{"compound": "N-terminated TaN(101̄2) (tungsten carbide type)/Ag(001) interface", "method": "r2SCAN+rVV10", "work of separation [J/m²]": 1.25, "work of adhesion (at most twice the metal's surface energy) [J/m²]": 1.25, "contact angle [degrees]": 91.9, "spacing [Å]": 1.87}
{"compound": "nickelphosphide (trinickel phosphide)", "method": "DFT-r2SCAN", "shear modulus [GPa]": 63, "Young's modulus [GPa]": 173}